r²SCAN+rVV10 predicts that an N atom (in C4H13N2Si; bonded to H, C and Si; donating an H bond to N) of the adsorbed product of the step N-SiH2(NHtBu)* + NH2 → N-SiH(NH2)(NHtBu)* + H (earlier: SiH2(NHtBu)2 binds at N-H and loses NHtBu as tBuNH2) on β-Si₃N₄(0001) surface with 6.0 NH₂ and 6.0 NH groups per nm² (adsorption density 0.67 nm⁻²) (remark: the product may have lower forms) has a d_N-H of 1.02 angstrom, a d_N-C of 1.47 angstrom, a d_N-Si of 1.72 angstrom, a donated H-bond length (H···N) of 2.19 angstrom and a z − z(top heavy atom of the adsorbate-free surface) of 1.9 angstrom.
r²SCAN+rVV10 on rescaled rev-vdW-DF2 geometries gives palladium incorporated substitutionally at one lattice site 2.0 Å into ferromagnetic nickel from its (111) surface (remark: the same calculation in rev-vdW-DF2 missed its lab check on pure metals) an E_f(Pd_Ni) vs. solid Pd and FM bulk Ni of 0.36 eV and an E_segr from a like site at 4.0 Å depth to this site (negative if exothermic) of 0.09 eV.